{"formula": "calcium titanium oxide (Ca6TiO8)", "sg": "Fm-3m", "xc": "r2SCAN+U (on a learned potential's structures, which DFT didn't relax again where its forces were small, with any size correction from that potential's own relaxations)", "migration barrier for interstitial Cu along the easiest path [eV]": 3.302}
{"formula": "Tb-Pd-Ga compound TbPd5Ga2", "sg": "I4/mmm", "xc": "r²SCAN", "shear modulus [GPa]": 58, "Young's modulus [GPa]": 154}